Simulation summary

Compound; Symmetry; Case; Method; Isomer shift against Ir metal (Ir) [mm/s]
BaMgIrZn2; P4/mmm; Ir-193 Mossbauer data; r²SCAN; 0.51
AuCu3-type UIr3; -; Ir-193 Mossbauer data; r²SCAN; 0.70
Sr2IrBiN; P4/mmm; Ir-193 Mossbauer data; r2SCAN+rVV10; 1.85
HfRhIrCu; Pmmm; Ir-193 Mossbauer data; r²SCAN; 0.61
Hf2IrAu3; P4mm; Ir-193 Mossbauer data; r²SCAN; 0.23
ZrNiIrZn; I-4m2; Ir-193 Mossbauer data; r²SCAN; 0.85
Ca2NiIr2; Immm; 193Ir Mössbauer spectrum; r²SCAN; 2.34
IrCu7Zn3; Cm; Ir-193 Mossbauer data; r²SCAN; 0.02